{"compound": "reaction Si(CH3)3(N(CH3)2)* → Si(CH3)2(N(CH3)2)* + CH3* on Mo(110)", "method": "harmonic transition-state theory on RPBE//rev-vdW-DF2", "remark": "the reactant is unbound in this method, so this means little", "log10 of the forward rate constant in s⁻¹ (200 °C)": 3.2, "log10 of the forward rate constant in s⁻¹ (300 °C)": 4.6, "log10 of the forward rate constant in s⁻¹ (400 °C)": 5.6}
{"compound": "surface reaction Cp_ad → cyclo[CCHCHCHCH]_ad + H_ad on CoSi2(110) terminated by Co and Si", "method": "harmonic transition-state theory on RPBE//rev-vdW-DF2", "log10 of the forward rate constant in s⁻¹ (200 °C)": 0.5, "log10 of the forward rate constant in s⁻¹ (300 °C)": 2.8, "log10 of the forward rate constant in s⁻¹ (400 °C)": 4.5, "log10 of the backward rate constant in s⁻¹ (300 °C, per site at unit coverages)": 3.5}
{"compound": "surface reaction BHN(C(CH3)(NCH3))(CH3)(ads) → BN(C(CH3)(NCH3))(CH3)(ads) + H(ads) on Ir(111)", "method": "harmonic transition-state theory on rev-vdW-DF2", "remark": "this method missed its lab check on barriers", "log10 of the forward rate constant in s⁻¹ (200 °C)": 13.0, "log10 of the forward rate constant in s⁻¹ (300 °C)": 13.1, "log10 of the forward rate constant in s⁻¹ (400 °C)": 13.1, "log10 of the backward rate constant in s⁻¹ (300 °C, per site at unit coverages)": 6.7}
{"compound": "CHOH_ads → HCO_ads + H_ads on silicon-terminated tetragonal MoSi2(112)", "method": "harmonic transition-state theory on RPBE//rev-vdW-DF2", "remark": "the surface itself rearranges", "log10 of the forward rate constant in s⁻¹ (200 °C)": 7.1, "log10 of the forward rate constant in s⁻¹ (300 °C)": 8.2, "log10 of the forward rate constant in s⁻¹ (400 °C)": 9.0}
{"compound": "elementary step RhH(PF3)4* → Rh(PF3)4* + H* at the Al/Rh-terminated (110) surface of RhAl", "method": "harmonic transition-state theory on rev-vdW-DF2", "remark": "this method missed its lab check on barriers; further bonds break past the saddle", "log10 of the forward rate constant in s⁻¹ (200 °C)": 10.8, "log10 of the forward rate constant in s⁻¹ (300 °C)": 11.1, "log10 of the forward rate constant in s⁻¹ (400 °C)": 11.3, "log10 of the backward rate constant in s⁻¹ (300 °C, per site at unit coverages)": -0.8, "log10 of the reaction probability per collision from the gas (300 °C)": -1.9}
{"compound": "the reaction SiI2CH3* → SiICH3* + I* on Si-terminated C54-TiSi2(111)", "method": "harmonic transition-state theory on r2SCAN+rVV10//rev-vdW-DF2", "remark": "the same calculation in rev-vdW-DF2 missed its lab check on barriers", "log10 of the forward rate constant in s⁻¹ (200 °C)": 12.0, "log10 of the forward rate constant in s⁻¹ (300 °C)": 12.2, "log10 of the forward rate constant in s⁻¹ (400 °C)": 12.3, "log10 of the backward rate constant in s⁻¹ (300 °C, per site at unit coverages)": 9.9}
{"compound": "the reaction Al(iPr-amd)(C2H5)2* → Al(C2H5)2* + iPr-amd* on Al-terminated θ-CuAl2(001)", "system": "iPr-amd: N,N'-diisopropylacetamidinate", "method": "harmonic transition-state theory on optB88-vdW//rev-vdW-DF2", "remark": "the same calculation in rev-vdW-DF2 missed its lab check on barriers; the saddle has no imaginary mode on a rigid slab; DFT didn't follow the whole path", "log10 of the forward rate constant in s⁻¹ (200 °C)": 3.6, "log10 of the forward rate constant in s⁻¹ (300 °C)": 5.1, "log10 of the forward rate constant in s⁻¹ (400 °C)": 6.1, "log10 of the backward rate constant in s⁻¹ (300 °C, per site at unit coverages)": 1.7, "log10 of the reaction probability per collision from the gas (300 °C)": -7.0}
{"compound": "reaction Al(N(CH3)2)(acac)* → Al(acac)* + N(CH3)2* on Al-terminated RuAl(100)", "system": "acac: acetylacetonate", "method": "harmonic transition-state theory on rev-vdW-DF2", "remark": "this method missed its lab check on barriers", "log10 of the forward rate constant in s⁻¹ (200 °C)": 1.1, "log10 of the forward rate constant in s⁻¹ (300 °C)": 3.3, "log10 of the forward rate constant in s⁻¹ (400 °C)": 4.9, "log10 of the backward rate constant in s⁻¹ (300 °C, per site at unit coverages)": 10.1}
{"compound": "elementary step AlH(CH3)F* → Al(CH3)F* + H* at the Al/Ir-terminated (110) surface of IrAl", "method": "harmonic transition-state theory on optB88-vdW//rev-vdW-DF2", "remark": "the same calculation in rev-vdW-DF2 missed its lab check on barriers; a bond is so stretched that an adsorbate may be little more than its pieces; no saddle was found on the path", "log10 of the forward rate constant in s⁻¹ (200 °C)": 11.3, "log10 of the forward rate constant in s⁻¹ (300 °C)": 11.8, "log10 of the forward rate constant in s⁻¹ (400 °C)": 12.1}
{"compound": "RhH(PF3)4* dissociation into RhH(PF3)3* and PF3* on P-precovered Rh(111) (5.1 P/nm²)", "system": "1.57 nm² cell", "method": "harmonic transition-state theory on optB88-vdW//rev-vdW-DF2", "remark": "the same calculation in rev-vdW-DF2 missed its lab check on clean surfaces' barriers", "log10 of the forward rate constant in s⁻¹ (200 °C)": 4.4, "log10 of the forward rate constant in s⁻¹ (300 °C)": 6.0, "log10 of the forward rate constant in s⁻¹ (400 °C)": 7.1, "log10 of the reaction probability per collision from the gas (300 °C)": -5.5}
{"compound": "dissociation of SiI2OC(CH3)(CHC(CH3)(O))* into acac* and SiI2* on Si-terminated PtSi(011) (b < a < c setting)", "system": "acac: acetylacetonate", "method": "harmonic transition-state theory on optB88-vdW//rev-vdW-DF2", "remark": "the same calculation in rev-vdW-DF2 missed its lab check on barriers; a much lower path may exist", "log10 of the forward rate constant in s⁻¹ (200 °C)": -2.6, "log10 of the forward rate constant in s⁻¹ (300 °C)": 0.3, "log10 of the forward rate constant in s⁻¹ (400 °C)": 2.4, "log10 of the backward rate constant in s⁻¹ (300 °C, per site at unit coverages)": 4.7}
{"compound": "the reaction TiI3* → TiI2* + I* on Al-terminated γ-TiAl(110)", "method": "harmonic transition-state theory on RPBE//rev-vdW-DF2", "remark": "may include the slab's own magnetism", "log10 of the forward rate constant in s⁻¹ (200 °C)": 10.8, "log10 of the forward rate constant in s⁻¹ (300 °C)": 11.0, "log10 of the forward rate constant in s⁻¹ (400 °C)": 11.2, "log10 of the backward rate constant in s⁻¹ (300 °C, per site at unit coverages)": 11.2}
{"compound": "the reaction Ru(EtCp)* + O* → Ru(cyclo[C(CHCH3)CHCHCHCH])* + OH* on Ru(0001)", "method": "harmonic transition-state theory on RPBE//rev-vdW-DF2", "remark": "the barrier may be too low, as DFT didn't follow the whole path", "log10 of the forward rate constant in s⁻¹ (200 °C, per site at unit coverages)": -3.2, "log10 of the forward rate constant in s⁻¹ (300 °C, per site at unit coverages)": -0.5, "log10 of the forward rate constant in s⁻¹ (400 °C, per site at unit coverages)": 1.4, "log10 of the backward rate constant in s⁻¹ (300 °C, per site at unit coverages)": 13.1}
{"compound": "conversion of adsorbed H2O and adsorbed iodine into adsorbed HI and adsorbed OH on Al/Co-terminated CoAl(110)", "method": "harmonic transition-state theory on RPBE//rev-vdW-DF2", "log10 of the forward rate constant in s⁻¹ (200 °C, per site at unit coverages)": -3.2, "log10 of the forward rate constant in s⁻¹ (300 °C, per site at unit coverages)": -0.6, "log10 of the forward rate constant in s⁻¹ (400 °C, per site at unit coverages)": 1.2, "log10 of the backward rate constant in s⁻¹ (300 °C, per site at unit coverages)": 10.9}
{"compound": "surface reaction WO2Cl2(ads) + SiCl3(ads) → WO2Cl(ads) + SiCl4(ads) on Si-terminated tetragonal WSi2(112)", "method": "harmonic transition-state theory on rev-vdW-DF2", "remark": "this method missed its lab check on barriers; a lower path, on which other bonds change too, may exist; a much lower path may exist; further bonds break past the saddle", "log10 of the forward rate constant in s⁻¹ (200 °C, per site at unit coverages)": -2.5, "log10 of the forward rate constant in s⁻¹ (300 °C, per site at unit coverages)": 0.3, "log10 of the forward rate constant in s⁻¹ (400 °C, per site at unit coverages)": 2.3, "log10 of the backward rate constant in s⁻¹ (300 °C, per site at unit coverages)": 5.8}
{"compound": "the reaction SiF2I* → SiF2* + I* on Ni-terminated δ-Ni2Si(100) (axes b < a < c)", "method": "harmonic transition-state theory on RPBE//rev-vdW-DF2", "remark": "a bond is so stretched that an adsorbate may be little more than its pieces", "log10 of the forward rate constant in s⁻¹ (200 °C)": 10.4, "log10 of the forward rate constant in s⁻¹ (300 °C)": 10.8, "log10 of the forward rate constant in s⁻¹ (400 °C)": 11.1}
{"compound": "reaction Ni(Me-amd)* + H* → Ni* + HMe-amd* on Si-terminated NiSi2(111)", "system": "HMe-amd: N,N'-dimethylacetamidine, Me-amd: N,N'-dimethylacetamidinate", "method": "harmonic transition-state theory on r2SCAN+rVV10//rev-vdW-DF2", "remark": "the same calculation in rev-vdW-DF2 missed its lab check on barriers", "log10 of the forward rate constant in s⁻¹ (200 °C, per site at unit coverages)": -5.3, "log10 of the forward rate constant in s⁻¹ (300 °C, per site at unit coverages)": -2.1, "log10 of the forward rate constant in s⁻¹ (400 °C, per site at unit coverages)": 0.2, "log10 of the backward rate constant in s⁻¹ (300 °C, per site at unit coverages)": 5.7}
{"compound": "F-transfer step from adsorbed CF3 to the W(110) surface, CF3* → CF2* + F*", "method": "harmonic transition-state theory on r2SCAN+rVV10//rev-vdW-DF2", "remark": "the same calculation in rev-vdW-DF2 missed its lab check on barriers; further bonds break past the saddle", "log10 of the forward rate constant in s⁻¹ (200 °C)": 12.0, "log10 of the forward rate constant in s⁻¹ (300 °C)": 12.1, "log10 of the forward rate constant in s⁻¹ (400 °C)": 12.2, "log10 of the backward rate constant in s⁻¹ (300 °C, per site at unit coverages)": 1.6}
{"compound": "the reaction Al(C2H5)3* → Al(C2H5)2* + C2H5* on Al/Ni-terminated NiAl(110) precovered with 2.1 CH2CHCH2 per nm²", "system": "0.94 nm² cell", "method": "harmonic transition-state theory on RPBE//rev-vdW-DF2", "remark": "only an estimate, as no saddle converged; may be too fast, as any rise to the separated fragments isn't counted; the reactant is unbound in this method, so this means little", "log10 of the forward rate constant in s⁻¹ (200 °C)": 7.1, "log10 of the forward rate constant in s⁻¹ (300 °C)": 7.9, "log10 of the forward rate constant in s⁻¹ (400 °C)": 8.4}
{"compound": "elementary step SiClF2* → SiClF* + F* at the Co/Si-terminated (100) surface of CoSi", "method": "harmonic transition-state theory on RPBE//rev-vdW-DF2", "remark": "no saddle was found on the path", "log10 of the forward rate constant in s⁻¹ (200 °C)": 6.3, "log10 of the forward rate constant in s⁻¹ (300 °C)": 7.6, "log10 of the forward rate constant in s⁻¹ (400 °C)": 8.5}
{"compound": "reaction Ru(C6H6)(chd)* → Ru(chd)* + C6H6* on Ru/Si-terminated CsCl-type RuSi(110)", "system": "chd: 1,3-cyclohexadiene", "method": "harmonic transition-state theory on RPBE//rev-vdW-DF2", "remark": "only an estimate, as no saddle converged; the reactant is unbound in this method, so this means little", "log10 of the forward rate constant in s⁻¹ (200 °C)": -15.6, "log10 of the forward rate constant in s⁻¹ (300 °C)": -10.6, "log10 of the forward rate constant in s⁻¹ (400 °C)": -7.1}
{"compound": "the reaction Ta(CH3)2* + H* → Ta(CH3)* + CH4* on Si-terminated TaSi2(10-12)", "method": "harmonic transition-state theory on r2SCAN+rVV10//rev-vdW-DF2", "remark": "the same calculation in rev-vdW-DF2 missed its lab check on barriers", "log10 of the forward rate constant in s⁻¹ (200 °C, per site at unit coverages)": 3.3, "log10 of the forward rate constant in s⁻¹ (300 °C, per site at unit coverages)": 5.0, "log10 of the forward rate constant in s⁻¹ (400 °C, per site at unit coverages)": 6.3, "log10 of the backward rate constant in s⁻¹ (300 °C, per site at unit coverages)": 0.7}
{"compound": "the reaction Mo(NH2)I* → MoI* + NH2* on Mo/N-terminated β-Mo2N(001)", "method": "harmonic transition-state theory on rev-vdW-DF2", "remark": "this method missed its lab check on barriers; the program warned about an electronic state", "log10 of the forward rate constant in s⁻¹ (200 °C)": 1.0, "log10 of the forward rate constant in s⁻¹ (300 °C)": 3.1, "log10 of the forward rate constant in s⁻¹ (400 °C)": 4.6}
{"compound": "surface reaction Ta(NH)Cl3* → TaCl3* + NH* on the N termination of ε-phase TaN(10-11)", "method": "harmonic transition-state theory on optB88-vdW//rev-vdW-DF2", "remark": "the same calculation in rev-vdW-DF2 missed its lab check on barriers; the saddle has no imaginary mode on a rigid slab; the barrier may be too low, as DFT didn't follow the whole path", "log10 of the forward rate constant in s⁻¹ (200 °C)": 5.9, "log10 of the forward rate constant in s⁻¹ (300 °C)": 7.1, "log10 of the forward rate constant in s⁻¹ (400 °C)": 8.0, "log10 of the backward rate constant in s⁻¹ (300 °C, per site at unit coverages)": 5.9}